Computed values

| crystal | symmetry | system | theory | result |
|---|---|---|---|---|
| monoclinic MnBr2Cl2 | C2/c, No. 15 | - | r2SCAN+U+rVV10 shifted to the HSE06 gap | long-wavelength refractive index 4.00; n(589 nm) 1.58 |
| orthorhombic Ca3IrN3 (calcium iridium nitride) | Cmcm, No. 63 | - | DFT (r2SCAN) | EFG Vzz (Ir) 23.8 ×10²¹ V/m²; (Vxx − Vyy)/Vzz at the Ir site 0.09; Ir quadrupolar coupling constant CQ (absolute value) 469 MHz; highest Ir NQR frequency 235 MHz |
| monoclinic RbAgHgBr5 (rubidium silver mercury bromide) | C2/c, No. 15 | - | r2SCAN+rVV10 | EFG Vzz (Ag) -5.58 ×10²¹ V/m²; (Vxx − Vyy)/Vzz at the Ag site 0.82 |
| Sc5IrBi2 | Pnma | - | DFT (r2SCAN) | EFG Vzz (Ir) 13.6 ×10²¹ V/m²; (Vxx − Vyy)/Vzz at the Ir site 0.96; Ir quadrupolar coupling constant CQ (absolute value) 269 MHz; highest Ir NQR frequency 154 MHz |
| monoclinic ordered Ba2.5Sr0.5Pd2 | C2/m, No. 12 | - | DFT (r2SCAN) | EFG Vzz (Sr) 0.21 ×10²¹ V/m²; (Vxx − Vyy)/Vzz at the Sr site 0.24; Sr quadrupolar coupling constant CQ (absolute value) 1.56 MHz; highest Sr NQR frequency 0.259 MHz |
| monoclinic Sr6GeN2 | C2/m, No. 12 | - | r2SCAN+rVV10 | EFG Vzz (Ge) 6.82 ×10²¹ V/m²; (Vxx − Vyy)/Vzz at the Ge site 0.83; Ge quadrupolar coupling constant CQ (absolute value) 32.3 MHz; highest Ge NQR frequency 5.07 MHz; EFG Vzz (N) -1.28 ×10²¹ V/m²; (Vxx − Vyy)/Vzz at the N site 0.36 |
| cubic intermetallic YbMgNi4 | F-43m, No. 216 | - | DFT (r2SCAN) | density of states at the Fermi energy including spin-orbit interaction 1.51 per eV per atom |
| tetragonal BaSrAg2Te2F2 | P4mm, No. 99 | nickel incorporated on the silver sublattice, under the most favorable growth conditions for the defect | r2SCAN with HSE06 band edges | formation energy E_f of the defect with charge +1 for a Fermi level at the top of the valence band 0.23 eV |
| orthorhombic PbCrPa2O8 (lead chromium protactinium oxide) | Cmmm, No. 65 | - | r2SCAN shifted to the HSE06 gap | n(589 nm) 1.77 |
| fergusonite lutetium orthotantalate | C2/c, No. 15 | oxygen vacancy, Wyckoff site 8f, x = 0.25, y = 0.47, z = 0.22 | r2SCAN with HSE06 band edges | (2-/-) thermodynamic transition level below the conduction band edge 0.22 eV |
| triclinic C23H15NO | P-1, No. 2 | - | r2SCAN+rVV10 shifted to the HSE06 gap | optical absorption coefficient for vertical transitions at a wavelength of 589 nm 4.7 per μm |
| rhombohedral Mg3MnCl8 (magnesium manganese chloride) | R-3m, No. 166 | - | r2SCAN + spin-orbit coupling | magnetocrystalline anisotropy coefficient 0.0046 MJ/m³; magnetic anisotropy energy (MAE) 0.0077 meV per magnetic atom |